Simulation summary

Crystal & Symmetry & Case & Functional & Result \\
\hline
Hf₂Ni₄ZnIn & - & film, in (101̄0) orientation,, ≈7 Å thick, Ni → Pd substitution at the outermost Ni sites & PBEsol & avg. NN distance r_NN 2.512 Å; thickness between the outermost atoms 7.760 Å; distance from a substituent to the closest unsubstituted atom of the slab 2.529 Å \\
Sr₂NbO₄ (100) surface & I4/mmm & 4.0 Å thick & r2SCAN & avg. NN distance r_NN 2.050 Å; slab thickness between the outermost nuclei 3.888 Å; shortest interatomic distance 1.793 Å \\
MgSnO3 & R3c & (11-20) surface, 10.5 Å film & HSE06 & avg. NN distance r_NN 1.999 Å; slab thickness between the outermost nuclei 9.938 Å; shortest interatomic distance 1.903 Å \\
Mg₂C (110) surface & Fm3̄m & 15.3 Å thick & r2SCAN & avg. NN distance r_NN 2.302 Å; slab thickness between the outermost nuclei 13.46 Å; shortest interatomic distance 2.227 Å \\